DFT results

Formula, System, Theory, Remark, Solution energy (taking up α-cristobalite and giving off rutile TiO2) [eV per Si], Absolute value of the change in the vacuum potential jump on dopant incorporation [eV]
a free-standing (101) film of 6 cation layers cut from anatase (I41/amd) TiO2, "2×1 cell, bare, doped with 1 Si for Ti per 39 Å² cell, dopants in the middle layers", r2SCAN+rVV10, not checked against measurements, 0.893, 0.03